Relaxed structures from a DFT study of these cases:
- a 2-atom Mn cluster on bare ZrN(100)
- a single Mn adatom on bare ZrN(100)
- a 3-atom Mn cluster on bare ZrN(100)
- a 4-atom Mn cluster on bare ZrN(100)
- a 5-atom Mn cluster on bare ZrN(100)
- a 6-atom Mn cluster on bare ZrN(100)

They can include metastable forms and reference structures, such as a clean host or a free molecule. Learned potentials proposed many of the starting structures, and made any amorphous part.

A slab (Mn5N52Zr52, net moment 5.5 μB), relaxed in r2SCAN+rVV10 with the first 52 atoms held:
109
Lattice="11.6696 0 0 0 11.6696 0 0 0 25.4" pbc="T T F"
N 0 0 2
Zr 2.244 0.449 2
N 4.488 0.898 2
Zr 6.732 1.346 2
N 8.977 1.795 2
Zr 11.221 2.244 2
N 1.795 2.693 2
Zr 4.04 3.142 2
N 6.284 3.591 2
Zr 8.528 4.04 2
N 10.772 4.488 2
Zr 1.346 4.937 2
N 3.591 5.386 2
Zr 5.835 5.835 2
N 8.079 6.284 2
Zr 10.323 6.732 2
N 0.898 7.181 2
Zr 3.142 7.63 2
N 5.386 8.079 2
Zr 7.63 8.528 2
N 9.874 8.977 2
Zr 0.449 9.425 2
N 2.693 9.874 2
Zr 4.937 10.323 2
N 7.181 10.772 2
Zr 9.425 11.221 2
Zr 0 0 4.289
N 2.244 0.449 4.289
Zr 4.488 0.898 4.289
N 6.732 1.346 4.289
Zr 8.977 1.795 4.289
N 11.221 2.244 4.289
Zr 1.795 2.693 4.289
N 4.04 3.142 4.289
Zr 6.284 3.591 4.289
N 8.528 4.04 4.289
Zr 10.772 4.488 4.289
N 1.346 4.937 4.289
Zr 3.591 5.386 4.289
N 5.835 5.835 4.289
Zr 8.079 6.284 4.289
N 10.323 6.732 4.289
Zr 0.898 7.181 4.289
N 3.142 7.63 4.289
Zr 5.386 8.079 4.289
N 7.63 8.528 4.289
Zr 9.874 8.977 4.289
N 0.449 9.425 4.289
Zr 2.693 9.874 4.289
N 4.937 10.323 4.289
Zr 7.181 10.772 4.289
N 9.425 11.221 4.289
N 0.003 0.002 6.614
Zr 2.244 0.448 6.572
N 4.487 0.896 6.639
Zr 6.732 1.353 6.565
N 8.977 1.802 6.638
Zr 11.22 2.254 6.572
N 1.791 2.691 6.636
Zr 4.036 3.138 6.607
N 6.283 3.59 6.604
Zr 8.53 4.043 6.633
Zr 1.333 4.935 6.616
N 3.589 5.385 6.559
Zr 5.843 5.84 6.598
N 8.084 6.283 6.623
Zr 10.329 6.725 6.571
N 0.898 7.18 6.64
Zr 3.143 7.633 6.613
N 5.384 8.079 6.637
Zr 7.624 8.523 6.569
N 9.876 8.975 6.61
Zr 0.459 9.419 6.569
N 2.696 9.872 6.646
Zr 4.933 10.317 6.572
N 7.178 10.774 6.612
Zr 9.426 11.229 6.569
N 10.769 4.489 6.658
Zr 4.492 0.866 8.83
Zr 8.987 1.765 8.832
N 4.036 3.116 8.843
Zr 6.284 3.543 8.847
N 1.323 4.93 8.837
Zr 3.6 5.383 8.785
N 5.853 5.844 8.79
N 3.154 7.639 8.845
Zr 9.873 8.999 8.77
Zr 2.686 9.89 8.842
Zr 7.189 10.782 8.774
Zr 11.664 11.66 8.774
N 2.229 0.426 8.893
N 6.735 1.318 8.861
N 11.22 2.22 8.862
Zr 1.771 2.647 8.877
N 8.519 4.032 8.884
Zr 10.759 4.489 8.894
Zr 8.102 6.344 8.858
N 10.323 6.776 8.853
Zr 0.864 7.213 8.884
Zr 5.416 8.125 8.878
N 7.644 8.557 8.889
N 0.436 9.435 8.887
N 4.95 10.339 8.893
N 9.426 11.228 8.913
Mn 3.976 3.478 10.938
Mn 1.611 4.987 10.917
Mn 5.742 5.706 10.873
Mn 3.245 7.274 10.946
Mn 8.278 4.272 10.972

A slab (Mn5N52Zr52, net moment 5 μB), relaxed in r2SCAN+rVV10 with the first 52 atoms held:
109
Lattice="11.6696 0 0 0 11.6696 0 0 0 25.4" pbc="T T F"
N 0 0 2
Zr 2.244 0.449 2
N 4.488 0.898 2
Zr 6.732 1.346 2
N 8.977 1.795 2
Zr 11.221 2.244 2
N 1.795 2.693 2
Zr 4.04 3.142 2
N 6.284 3.591 2
Zr 8.528 4.04 2
N 10.772 4.488 2
Zr 1.346 4.937 2
N 3.591 5.386 2
Zr 5.835 5.835 2
N 8.079 6.284 2
Zr 10.323 6.732 2
N 0.898 7.181 2
Zr 3.142 7.63 2
N 5.386 8.079 2
Zr 7.63 8.528 2
N 9.874 8.977 2
Zr 0.449 9.425 2
N 2.693 9.874 2
Zr 4.937 10.323 2
N 7.181 10.772 2
Zr 9.425 11.221 2
Zr 0 0 4.289
N 2.244 0.449 4.289
Zr 4.488 0.898 4.289
N 6.732 1.346 4.289
Zr 8.977 1.795 4.289
N 11.221 2.244 4.289
Zr 1.795 2.693 4.289
N 4.04 3.142 4.289
Zr 6.284 3.591 4.289
N 8.528 4.04 4.289
Zr 10.772 4.488 4.289
N 1.346 4.937 4.289
Zr 3.591 5.386 4.289
N 5.835 5.835 4.289
Zr 8.079 6.284 4.289
N 10.323 6.732 4.289
Zr 0.898 7.181 4.289
N 3.142 7.63 4.289
Zr 5.386 8.079 4.289
N 7.63 8.528 4.289
Zr 9.874 8.977 4.289
N 0.449 9.425 4.289
Zr 2.693 9.874 4.289
N 4.937 10.323 4.289
Zr 7.181 10.772 4.289
N 9.425 11.221 4.289
N 0.002 0.002 6.619
Zr 2.244 0.449 6.574
N 4.486 0.893 6.643
Zr 6.73 1.354 6.563
N 8.977 1.8 6.645
Zr 11.221 2.256 6.57
N 1.79 2.691 6.645
Zr 4.035 3.141 6.61
N 6.283 3.589 6.61
Zr 8.528 4.045 6.643
Zr 1.333 4.936 6.621
N 3.59 5.386 6.561
Zr 5.843 5.839 6.599
N 8.085 6.283 6.626
Zr 10.328 6.725 6.571
N 0.897 7.181 6.648
Zr 3.144 7.63 6.616
N 5.384 8.08 6.645
Zr 7.623 8.522 6.571
N 9.877 8.975 6.613
Zr 0.46 9.417 6.57
N 2.696 9.873 6.648
Zr 4.933 10.316 6.572
N 7.179 10.776 6.612
Zr 9.427 11.229 6.572
N 10.769 4.489 6.664
Zr 4.49 0.868 8.837
Zr 8.985 1.765 8.84
N 4.037 3.117 8.843
N 1.324 4.931 8.836
Zr 3.601 5.384 8.797
N 5.85 5.845 8.784
N 3.154 7.637 8.843
Zr 9.872 9.001 8.777
Zr 2.687 9.888 8.848
Zr 7.19 10.781 8.779
Zr 11.663 11.658 8.783
N 2.229 0.429 8.901
N 6.734 1.32 8.86
N 11.22 2.221 8.858
Zr 1.772 2.647 8.891
Zr 6.285 3.541 8.861
N 8.518 4.032 8.893
Zr 10.757 4.491 8.904
Zr 8.1 6.346 8.87
N 10.323 6.776 8.853
Zr 0.864 7.214 8.898
Zr 5.416 8.126 8.89
N 7.643 8.557 8.895
N 0.437 9.435 8.891
N 4.949 10.337 8.897
N 9.427 11.23 8.926
Mn 3.978 3.477 10.942
Mn 1.585 4.984 10.915
Mn 5.752 5.717 10.869
Mn 8.282 4.269 10.981
Mn 3.241 7.281 10.951

A slab (Mn5N52Zr52, net moment 21.5 μB), relaxed in r2SCAN+rVV10 with the first 52 atoms held:
109
Lattice="11.6696 0 0 0 11.6696 0 0 0 25.4" pbc="T T F"
N 0 0 2
Zr 2.244 0.449 2
N 4.488 0.898 2
Zr 6.732 1.346 2
N 8.977 1.795 2
Zr 11.221 2.244 2
N 1.795 2.693 2
Zr 4.04 3.142 2
N 6.284 3.591 2
Zr 8.528 4.04 2
N 10.772 4.488 2
Zr 1.346 4.937 2
N 3.591 5.386 2
Zr 5.835 5.835 2
N 8.079 6.284 2
Zr 10.323 6.732 2
N 0.898 7.181 2
Zr 3.142 7.63 2
N 5.386 8.079 2
Zr 7.63 8.528 2
N 9.874 8.977 2
Zr 0.449 9.425 2
N 2.693 9.874 2
Zr 4.937 10.323 2
N 7.181 10.772 2
Zr 9.425 11.221 2
Zr 0 0 4.289
N 2.244 0.449 4.289
Zr 4.488 0.898 4.289
N 6.732 1.346 4.289
Zr 8.977 1.795 4.289
N 11.221 2.244 4.289
Zr 1.795 2.693 4.289
N 4.04 3.142 4.289
Zr 6.284 3.591 4.289
N 8.528 4.04 4.289
Zr 10.772 4.488 4.289
N 1.346 4.937 4.289
Zr 3.591 5.386 4.289
N 5.835 5.835 4.289
Zr 8.079 6.284 4.289
N 10.323 6.732 4.289
Zr 0.898 7.181 4.289
N 3.142 7.63 4.289
Zr 5.386 8.079 4.289
N 7.63 8.528 4.289
Zr 9.874 8.977 4.289
N 0.449 9.425 4.289
Zr 2.693 9.874 4.289
N 4.937 10.323 4.289
Zr 7.181 10.772 4.289
N 9.425 11.221 4.289
N 11.666 0.004 6.645
Zr 2.232 0.446 6.572
N 4.484 0.894 6.638
Zr 6.732 1.345 6.607
N 8.974 1.802 6.562
Zr 11.217 2.244 6.614
N 1.794 2.692 6.649
Zr 4.039 3.147 6.568
N 6.28 3.587 6.611
Zr 8.528 4.05 6.599
N 10.774 4.488 6.646
Zr 1.342 4.935 6.571
Zr 5.841 5.827 6.626
N 8.079 6.289 6.633
Zr 10.319 6.727 6.569
N 0.9 7.188 6.615
Zr 3.154 7.624 6.57
Zr 7.631 8.528 6.575
N 9.874 8.979 6.648
Zr 0.444 9.439 6.572
N 2.697 9.87 6.613
Zr 4.948 10.315 6.571
N 7.184 10.768 6.642
Zr 9.426 11.223 6.61
N 3.591 5.385 6.651
N 5.392 8.071 6.653
Zr 4.453 0.867 8.823
N 6.699 1.33 8.84
Zr 8.969 1.806 8.811
N 11.232 2.254 8.836
Zr 1.815 2.699 8.836
N 8.532 4.063 8.782
N 5.844 5.822 8.84
Zr 0.912 7.201 8.779
Zr 9.896 8.971 8.846
Zr 2.699 9.857 8.779
N 9.427 11.213 8.811
N 2.252 0.438 8.905
N 4.004 3.123 8.868
Zr 6.223 3.565 8.876
Zr 10.806 4.54 8.905
N 1.359 4.955 8.903
Zr 3.559 5.396 8.858
Zr 8.116 6.323 8.889
N 10.342 6.761 8.903
N 3.131 7.637 8.883
Zr 5.376 8.08 8.863
N 7.637 8.533 8.86
N 0.473 9.42 8.89
N 4.928 10.296 8.904
Zr 7.158 10.735 8.901
Zr 0.039 11.646 8.909
Mn 8.45 3.925 10.819
Mn 7.036 1.407 10.879
Mn 10.873 2.232 10.883
Mn 6.066 5.698 10.906
Mn 9.387 11.449 10.863

A slab (Mn5N52Zr52, net moment 12.7 μB), relaxed in r2SCAN+rVV10 with the first 52 atoms held:
109
Lattice="11.6696 0 0 0 11.6696 0 0 0 25.4" pbc="T T F"
N 0 0 2
Zr 2.244 0.449 2
N 4.488 0.898 2
Zr 6.732 1.346 2
N 8.977 1.795 2
Zr 11.221 2.244 2
N 1.795 2.693 2
Zr 4.04 3.142 2
N 6.284 3.591 2
Zr 8.528 4.04 2
N 10.772 4.488 2
Zr 1.346 4.937 2
N 3.591 5.386 2
Zr 5.835 5.835 2
N 8.079 6.284 2
Zr 10.323 6.732 2
N 0.898 7.181 2
Zr 3.142 7.63 2
N 5.386 8.079 2
Zr 7.63 8.528 2
N 9.874 8.977 2
Zr 0.449 9.425 2
N 2.693 9.874 2
Zr 4.937 10.323 2
N 7.181 10.772 2
Zr 9.425 11.221 2
Zr 0 0 4.289
N 2.244 0.449 4.289
Zr 4.488 0.898 4.289
N 6.732 1.346 4.289
Zr 8.977 1.795 4.289
N 11.221 2.244 4.289
Zr 1.795 2.693 4.289
N 4.04 3.142 4.289
Zr 6.284 3.591 4.289
N 8.528 4.04 4.289
Zr 10.772 4.488 4.289
N 1.346 4.937 4.289
Zr 3.591 5.386 4.289
N 5.835 5.835 4.289
Zr 8.079 6.284 4.289
N 10.323 6.732 4.289
Zr 0.898 7.181 4.289
N 3.142 7.63 4.289
Zr 5.386 8.079 4.289
N 7.63 8.528 4.289
Zr 9.874 8.977 4.289
N 0.449 9.425 4.289
Zr 2.693 9.874 4.289
N 4.937 10.323 4.289
Zr 7.181 10.772 4.289
N 9.425 11.221 4.289
Zr 2.243 0.447 6.611
N 4.49 0.898 6.644
Zr 6.728 1.35 6.572
Zr 11.219 2.245 6.611
N 1.795 2.693 6.551
Zr 4.041 3.141 6.611
Zr 8.533 4.036 6.572
N 10.77 4.488 6.644
Zr 1.347 4.939 6.611
N 3.59 5.388 6.644
Zr 5.824 5.83 6.569
N 8.076 6.279 6.61
Zr 10.328 6.722 6.569
Zr 3.139 7.625 6.572
N 5.381 8.082 6.61
Zr 7.63 8.528 6.574
N 9.879 8.973 6.61
Zr 0.452 9.43 6.572
Zr 4.932 10.334 6.569
N 7.185 10.777 6.61
Zr 9.436 11.226 6.569
N 0.001 11.668 6.644
N 8.976 1.796 6.652
N 6.284 3.59 6.652
N 0.898 7.182 6.652
N 2.693 9.874 6.652
N 2.249 0.432 8.811
N 11.203 2.239 8.811
Zr 1.795 2.692 8.791
N 4.057 3.147 8.811
N 1.342 4.954 8.811
Zr 8.065 6.304 8.776
Zr 5.406 8.093 8.776
Zr 9.854 8.963 8.776
Zr 7.195 10.752 8.776
Zr 4.538 0.868 8.903
N 6.753 1.333 8.894
Zr 8.952 1.779 8.853
Zr 6.308 3.607 8.853
N 8.507 4.053 8.894
Zr 10.723 4.518 8.903
Zr 3.62 5.435 8.903
N 5.845 5.855 8.885
N 10.303 6.742 8.885
Zr 0.882 7.206 8.853
N 3.155 7.651 8.894
N 7.63 8.528 8.93
N 0.435 9.405 8.894
Zr 2.709 9.85 8.853
N 4.958 10.313 8.885
N 9.416 11.2 8.885
Zr 11.64 11.62 8.903
Mn 2.201 0.69 10.834
Mn 11.462 2.289 10.834
Mn 3.797 3.099 10.833
Mn 1.391 4.695 10.832
Mn 1.796 2.696 12.458

A slab (Mn5N52Zr52, net moment 3.4 μB), relaxed in RPBE with the first 52 atoms held:
109
Lattice="11.6696 0 0 0 11.6696 0 0 0 25.4" pbc="T T F"
N 0 0 2
Zr 2.244 0.449 2
N 4.488 0.898 2
Zr 6.732 1.346 2
N 8.977 1.795 2
Zr 11.221 2.244 2
N 1.795 2.693 2
Zr 4.04 3.142 2
N 6.284 3.591 2
Zr 8.528 4.04 2
N 10.772 4.488 2
Zr 1.346 4.937 2
N 3.591 5.386 2
Zr 5.835 5.835 2
N 8.079 6.284 2
Zr 10.323 6.732 2
N 0.898 7.181 2
Zr 3.142 7.63 2
N 5.386 8.079 2
Zr 7.63 8.528 2
N 9.874 8.977 2
Zr 0.449 9.425 2
N 2.693 9.874 2
Zr 4.937 10.323 2
N 7.181 10.772 2
Zr 9.425 11.221 2
Zr 0 0 4.289
N 2.244 0.449 4.289
Zr 4.488 0.898 4.289
N 6.732 1.346 4.289
Zr 8.977 1.795 4.289
N 11.221 2.244 4.289
Zr 1.795 2.693 4.289
N 4.04 3.142 4.289
Zr 6.284 3.591 4.289
N 8.528 4.04 4.289
Zr 10.772 4.488 4.289
N 1.346 4.937 4.289
Zr 3.591 5.386 4.289
N 5.835 5.835 4.289
Zr 8.079 6.284 4.289
N 10.323 6.732 4.289
Zr 0.898 7.181 4.289
N 3.142 7.63 4.289
Zr 5.386 8.079 4.289
N 7.63 8.528 4.289
Zr 9.874 8.977 4.289
N 0.449 9.425 4.289
Zr 2.693 9.874 4.289
N 4.937 10.323 4.289
Zr 7.181 10.772 4.289
N 9.425 11.221 4.289
N 0.002 0.002 6.638
Zr 2.241 0.453 6.615
Zr 6.734 1.355 6.603
Zr 11.226 2.255 6.615
N 6.286 3.59 6.628
N 3.591 5.385 6.578
Zr 5.842 5.833 6.64
Zr 10.325 6.726 6.613
Zr 7.624 8.52 6.608
N 9.874 8.974 6.637
Zr 0.456 9.419 6.611
Zr 4.936 10.313 6.61
N 7.18 10.774 6.632
Zr 9.428 11.227 6.611
N 4.488 0.893 6.665
N 8.98 1.801 6.667
N 1.794 2.695 6.67
Zr 4.037 3.146 6.653
Zr 8.528 4.047 6.673
N 10.771 4.489 6.703
Zr 1.337 4.938 6.659
N 8.079 6.285 6.66
N 0.895 7.182 6.674
Zr 3.142 7.626 6.653
N 5.385 8.077 6.671
N 2.695 9.873 6.672
Zr 3.598 5.389 8.839
N 5.854 5.851 8.849
Zr 9.873 9.006 8.829
Zr 7.191 10.779 8.827
Zr 11.664 11.656 8.833
Zr 4.492 0.861 8.871
Zr 8.99 1.754 8.878
N 4.041 3.104 8.948
Zr 6.289 3.522 8.914
N 1.326 4.925 8.907
Zr 8.099 6.352 8.938
N 10.317 6.769 8.943
N 3.15 7.651 8.931
Zr 2.685 9.893 8.886
N 2.234 0.433 8.996
N 6.734 1.315 8.952
N 11.219 2.222 8.953
Zr 1.778 2.644 8.955
N 8.538 4.029 8.984
Zr 10.762 4.492 8.958
Zr 0.855 7.225 8.95
Zr 5.41 8.129 8.952
N 7.643 8.557 8.972
N 0.44 9.436 8.987
N 4.946 10.332 8.99
N 9.426 11.226 9.007
Mn 5.724 5.695 10.839
Mn 1.618 5.026 10.912
Mn 4.019 3.635 10.982
Mn 8.147 4.279 10.989
Mn 3.253 7.162 10.991

A slab (Mn5N52Zr52, net moment 3.7 μB), relaxed in PBEsol with the first 52 atoms held:
109
Lattice="11.6696 0 0 0 11.6696 0 0 0 25.4" pbc="T T F"
N 0 0 2
Zr 2.244 0.449 2
N 4.488 0.898 2
Zr 6.732 1.346 2
N 8.977 1.795 2
Zr 11.221 2.244 2
N 1.795 2.693 2
Zr 4.04 3.142 2
N 6.284 3.591 2
Zr 8.528 4.04 2
N 10.772 4.488 2
Zr 1.346 4.937 2
N 3.591 5.386 2
Zr 5.835 5.835 2
N 8.079 6.284 2
Zr 10.323 6.732 2
N 0.898 7.181 2
Zr 3.142 7.63 2
N 5.386 8.079 2
Zr 7.63 8.528 2
N 9.874 8.977 2
Zr 0.449 9.425 2
N 2.693 9.874 2
Zr 4.937 10.323 2
N 7.181 10.772 2
Zr 9.425 11.221 2
Zr 0 0 4.289
N 2.244 0.449 4.289
Zr 4.488 0.898 4.289
N 6.732 1.346 4.289
Zr 8.977 1.795 4.289
N 11.221 2.244 4.289
Zr 1.795 2.693 4.289
N 4.04 3.142 4.289
Zr 6.284 3.591 4.289
N 8.528 4.04 4.289
Zr 10.772 4.488 4.289
N 1.346 4.937 4.289
Zr 3.591 5.386 4.289
N 5.835 5.835 4.289
Zr 8.079 6.284 4.289
N 10.323 6.732 4.289
Zr 0.898 7.181 4.289
N 3.142 7.63 4.289
Zr 5.386 8.079 4.289
N 7.63 8.528 4.289
Zr 9.874 8.977 4.289
N 0.449 9.425 4.289
Zr 2.693 9.874 4.289
N 4.937 10.323 4.289
Zr 7.181 10.772 4.289
N 9.425 11.221 4.289
Zr 6.733 1.353 6.542
N 3.589 5.382 6.462
Zr 7.628 8.518 6.544
Zr 9.429 11.228 6.544
N 11.668 0.002 6.583
Zr 2.24 0.45 6.555
N 4.487 0.889 6.596
N 8.974 1.798 6.607
Zr 11.217 2.254 6.556
N 1.786 2.689 6.598
Zr 4.038 3.133 6.584
N 6.287 3.586 6.553
Zr 8.52 4.048 6.611
N 10.766 4.491 6.638
Zr 1.333 4.936 6.589
Zr 5.851 5.834 6.561
N 8.088 6.285 6.587
Zr 10.322 6.725 6.555
N 0.891 7.182 6.603
Zr 3.146 7.634 6.592
N 5.391 8.085 6.594
N 9.879 8.979 6.582
Zr 0.46 9.42 6.552
N 2.694 9.875 6.601
Zr 4.932 10.319 6.554
N 7.182 10.771 6.578
Zr 3.602 5.395 8.634
N 5.852 5.846 8.728
Zr 9.876 9.004 8.73
Zr 7.192 10.78 8.727
Zr 11.66 11.654 8.734
Zr 4.492 0.843 8.758
N 6.729 1.299 8.835
Zr 8.985 1.756 8.773
Zr 1.763 2.626 8.815
Zr 6.276 3.488 8.786
Zr 10.763 4.492 8.83
N 1.322 4.93 8.821
Zr 8.105 6.37 8.812
N 10.33 6.774 8.846
Zr 0.856 7.228 8.812
Zr 5.425 8.151 8.806
Zr 2.682 9.899 8.765
N 2.23 0.432 8.884
N 11.212 2.225 8.856
N 4.033 3.102 8.893
N 8.527 4.027 8.902
N 3.158 7.652 8.92
N 7.645 8.56 8.865
N 0.441 9.435 8.876
N 4.95 10.33 8.881
N 9.425 11.227 8.877
Mn 5.598 5.596 10.536
Mn 3.999 3.873 10.67
Mn 7.977 4.359 10.736
Mn 1.845 4.991 10.669
Mn 3.403 6.895 10.717

A slab (Mn5N52Zr52, net moment 10.9 μB), relaxed in RPBE with the first 52 atoms held:
109
Lattice="11.6696 0 0 0 11.6696 0 0 0 25.4" pbc="T T F"
N 0 0 2
Zr 2.244 0.449 2
N 4.488 0.898 2
Zr 6.732 1.346 2
N 8.977 1.795 2
Zr 11.221 2.244 2
N 1.795 2.693 2
Zr 4.04 3.142 2
N 6.284 3.591 2
Zr 8.528 4.04 2
N 10.772 4.488 2
Zr 1.346 4.937 2
N 3.591 5.386 2
Zr 5.835 5.835 2
N 8.079 6.284 2
Zr 10.323 6.732 2
N 0.898 7.181 2
Zr 3.142 7.63 2
N 5.386 8.079 2
Zr 7.63 8.528 2
N 9.874 8.977 2
Zr 0.449 9.425 2
N 2.693 9.874 2
Zr 4.937 10.323 2
N 7.181 10.772 2
Zr 9.425 11.221 2
Zr 0 0 4.289
N 2.244 0.449 4.289
Zr 4.488 0.898 4.289
N 6.732 1.346 4.289
Zr 8.977 1.795 4.289
N 11.221 2.244 4.289
Zr 1.795 2.693 4.289
N 4.04 3.142 4.289
Zr 6.284 3.591 4.289
N 8.528 4.04 4.289
Zr 10.772 4.488 4.289
N 1.346 4.937 4.289
Zr 3.591 5.386 4.289
N 5.835 5.835 4.289
Zr 8.079 6.284 4.289
N 10.323 6.732 4.289
Zr 0.898 7.181 4.289
N 3.142 7.63 4.289
Zr 5.386 8.079 4.289
N 7.63 8.528 4.289
Zr 9.874 8.977 4.289
N 0.449 9.425 4.289
Zr 2.693 9.874 4.289
N 4.937 10.323 4.289
Zr 7.181 10.772 4.289
N 9.425 11.221 4.289
Zr 2.244 0.447 6.649
Zr 6.727 1.346 6.611
Zr 11.219 2.244 6.649
N 1.795 2.693 6.574
Zr 4.041 3.142 6.649
Zr 8.533 4.04 6.611
Zr 1.347 4.939 6.649
Zr 5.827 5.833 6.61
N 8.076 6.281 6.633
Zr 10.325 6.725 6.61
Zr 3.143 7.625 6.611
N 5.383 8.082 6.633
Zr 7.63 8.528 6.613
N 9.877 8.974 6.633
Zr 0.448 9.431 6.611
Zr 4.936 10.331 6.61
N 7.184 10.775 6.633
Zr 9.433 11.222 6.61
N 4.491 0.897 6.668
N 8.975 1.795 6.678
N 6.285 3.591 6.678
N 10.77 4.489 6.667
N 3.591 5.388 6.667
N 0.898 7.183 6.678
N 2.693 9.873 6.678
N 0 11.667 6.668
Zr 1.795 2.693 8.835
Zr 8.065 6.307 8.829
Zr 5.41 8.093 8.829
Zr 9.851 8.963 8.829
Zr 7.195 10.749 8.829
N 2.251 0.418 8.889
Zr 8.944 1.776 8.89
N 11.19 2.238 8.888
N 4.07 3.148 8.888
Zr 6.316 3.611 8.89
N 1.34 4.968 8.887
Zr 0.878 7.214 8.89
Zr 2.713 9.842 8.89
Zr 4.539 0.865 8.952
N 6.749 1.337 8.982
N 8.511 4.049 8.982
Zr 10.721 4.521 8.952
Zr 3.623 5.437 8.952
N 5.846 5.85 8.976
N 10.308 6.743 8.976
N 3.152 7.647 8.982
N 7.63 8.528 9.011
N 0.439 9.409 8.982
N 4.952 10.312 8.976
N 9.415 11.206 8.976
Zr 11.637 11.619 8.952
Mn 2.179 0.791 10.863
Mn 11.559 2.312 10.862
Mn 3.696 3.077 10.86
Mn 1.414 4.596 10.86
Mn 1.796 2.697 12.522

A slab (Mn5N52Zr52, net moment 9 μB), relaxed in PBEsol with the first 52 atoms held:
109
Lattice="11.6696 0 0 0 11.6696 0 0 0 25.4" pbc="T T F"
N 0 0 2
Zr 2.244 0.449 2
N 4.488 0.898 2
Zr 6.732 1.346 2
N 8.977 1.795 2
Zr 11.221 2.244 2
N 1.795 2.693 2
Zr 4.04 3.142 2
N 6.284 3.591 2
Zr 8.528 4.04 2
N 10.772 4.488 2
Zr 1.346 4.937 2
N 3.591 5.386 2
Zr 5.835 5.835 2
N 8.079 6.284 2
Zr 10.323 6.732 2
N 0.898 7.181 2
Zr 3.142 7.63 2
N 5.386 8.079 2
Zr 7.63 8.528 2
N 9.874 8.977 2
Zr 0.449 9.425 2
N 2.693 9.874 2
Zr 4.937 10.323 2
N 7.181 10.772 2
Zr 9.425 11.221 2
Zr 0 0 4.289
N 2.244 0.449 4.289
Zr 4.488 0.898 4.289
N 6.732 1.346 4.289
Zr 8.977 1.795 4.289
N 11.221 2.244 4.289
Zr 1.795 2.693 4.289
N 4.04 3.142 4.289
Zr 6.284 3.591 4.289
N 8.528 4.04 4.289
Zr 10.772 4.488 4.289
N 1.346 4.937 4.289
Zr 3.591 5.386 4.289
N 5.835 5.835 4.289
Zr 8.079 6.284 4.289
N 10.323 6.732 4.289
Zr 0.898 7.181 4.289
N 3.142 7.63 4.289
Zr 5.386 8.079 4.289
N 7.63 8.528 4.289
Zr 9.874 8.977 4.289
N 0.449 9.425 4.289
Zr 2.693 9.874 4.289
N 4.937 10.323 4.289
Zr 7.181 10.772 4.289
N 9.425 11.221 4.289
N 1.795 2.693 6.509
Zr 7.63 8.528 6.549
Zr 2.245 0.445 6.582
N 4.492 0.896 6.601
Zr 6.726 1.345 6.55
N 8.972 1.795 6.612
Zr 11.216 2.243 6.582
Zr 4.044 3.143 6.582
N 6.288 3.591 6.612
Zr 8.534 4.041 6.55
N 10.768 4.49 6.601
Zr 1.345 4.941 6.582
N 3.593 5.39 6.601
Zr 5.828 5.832 6.55
N 8.077 6.284 6.58
Zr 10.326 6.725 6.55
N 0.898 7.186 6.612
Zr 3.143 7.623 6.55
N 5.386 8.081 6.58
N 9.874 8.975 6.58
Zr 0.447 9.432 6.55
N 2.693 9.87 6.612
Zr 4.934 10.33 6.55
N 7.183 10.772 6.58
Zr 9.433 11.224 6.55
N 11.667 11.665 6.601
Zr 1.795 2.693 8.72
Zr 8.065 6.305 8.73
Zr 5.408 8.093 8.73
Zr 9.853 8.963 8.729
Zr 7.195 10.75 8.729
N 2.252 0.409 8.784
Zr 4.54 0.863 8.834
Zr 8.941 1.776 8.775
N 11.181 2.236 8.784
N 4.079 3.15 8.784
Zr 6.32 3.61 8.775
Zr 10.72 4.523 8.834
N 1.339 4.977 8.784
Zr 3.625 5.438 8.834
Zr 0.879 7.218 8.775
Zr 2.712 9.838 8.775
Zr 11.635 11.618 8.834
N 6.746 1.337 8.867
N 8.514 4.049 8.867
N 5.845 5.848 8.864
N 10.31 6.743 8.864
N 3.151 7.644 8.867
N 7.63 8.528 8.885
N 0.44 9.412 8.867
N 4.95 10.313 8.864
N 9.415 11.208 8.864
Mn 2.16 0.872 10.648
Mn 11.644 2.329 10.648
Mn 3.616 3.058 10.648
Mn 1.431 4.514 10.648
Mn 1.795 2.693 12.172
